LAK on r²SCAN geometries run on amorphous phase of InGaZnO4 (270 K/ps quench), O atom (bonded to 2 In, 1 Ga and 1 Zn at 1.85 to 2.36 Å), defect-free, quenched sample 7 (remark: such values missed their lab check; a learned potential made the glass; the sign means little, as η is near 1) finished: ¹⁷O quadrupole coupling constant (C_Q) = 2.41 MHz